Task: estimate the DFT (r2SCAN) result for self-trapped holes (a peroxide at charge +2) in amorphous In-Ga oxide (In:Ga = 1:1) (on atoms within a few Å of an O site at the top of the valence band, originally bonded to In at 2.04 Å, In at 2.10 Å, In at 2.11 Å, Fermi level at the conduction band minimum, against the perfect film) (remark: a learned potential made the glass; not checked against measurements, and a related check on crystals missed; a single hole may be bound too weakly; one site in one model).
Answer: ΔE_f (charge +1) 1.40 eV

Task: estimate the r2SCAN + SOC result for Y2Ni12P7 in P-6, no. 174 (DFT-r2SCAN optimised crystal structure).
Answer: ρ₀λ product along a (constant mean free path approximation) 57.3 ×10⁻¹⁶ Ω m², (ρ₀λ)_c, constant mean free path 13.9 ×10⁻¹⁶ Ω m² and resistivity × mean free path (constant MFP, based on direction-averaged conductivity) 28.0 ×10⁻¹⁶ Ω m²

Task: estimate the r2SCAN+rVV10 with its own Born charges and ε∞ result for perovskite LaGaO3 (stress-free, space group Pnma, pseudocubic axes a ≤ b ≤ c, single domain at 0 K and fixed strain).
Answer: zero-frequency relative permittivity along a 24.0, static κ along the b axis 26.6 and static dielectric constant along c 26.6

Q: What does r2SCAN-D4//ωB97X-D3(BJ) give for the gas-phase dissociative ionization e⁻ + (CF3CO)2O → CF3C(O)OC(O)CF2 + F⁺ + 2 e⁻ (parent molecule: trifluoroacetic anhydride)?
A: The E_th (thermochemical, 0 K) is 22.20 eV.